formula	symmetry	functional	remark	magnetic moment [μB/atom]
MgTiTeO6	P312	r²SCAN+U	-	0.00
monoclinic Ga2S3	Cc	r²SCAN+rVV10	-	0.00
InTa₂Nb₆S₂₄	C2/m	vdW-DF-cx	-	0.00
NaCu₃TiSe₄	Cm	HSE	-	0.00
NbTeS4	P-1	vdW-DF3-opt2	-	0.00
Be3SiAs2Te2	Cmm2	r²SCAN	-	0.00
MoO₃	I4/m	r²SCAN+U	-	0.00
PdPtBe₄	Pmn2₁	r²SCAN	-	0.00
ScMoBC	Cmcm	GGA-PBEsol	-	0.00
Ta	P6/mmm	r²SCAN	-	0.00
WSi₂	P2/m	r²SCAN	-	0.00
InWO4	C2/m	GGA-PBEsol	-	0.00
YAlTe₂Cl₂	P2/c	r²SCAN	-	0.00
DyNiSn₄	Cmmm	r²SCAN	4f moments left out	0.00
LaBi₂	C2/m	r²SCAN+rVV10	-	0.00
ordered Sn₀.₂₅Ge₀.₂₅Si₀.₅	I2₁2₁2₁	r²SCAN	-	0.00
Ba₄AlNbO₈	Cmmm	r²SCAN	-	0.00
NpTa₃B₄O₁₆	C222	r²SCAN	the magnetic order is undecided	0.08
MgZnSc₃SbS₈	R3m	HSE	-	0.00
Th₂C₃	I-43d	r²SCAN	-	0.00
CsCu₂Se₂	I4/mmm	r²SCAN	-	0.00
CuTa₃O₈	Pmma	r²SCANh	-	0.00
AlCrP₂O₂N₄	Pmc2₁	r²SCAN	-	0.00
orthorhombic CuGeO₃	-	r²SCAN+U	-	0.00
MgAs2Cl2	R-3m	HSE06+D3	-	0.00
CdGa2GeAs4	I-42m	r²SCAN+rVV10	-	0.00
AgZn₂InTe₄	I-42m	r²SCAN+rVV10	-	0.00
Bi3Mn4InO14	R32	r²SCAN+U	-	0.00
CoTiNb₂O₈	C2	r²SCAN+U	-	0.00
Tb2O(SeO3)2	P42/ncm	r²SCAN	4f moments left out	0.00
NiPd₃O₈	R-3m	r²SCANh	-	0.00
Ti₄WO₁₁	C2	HSE	-	0.00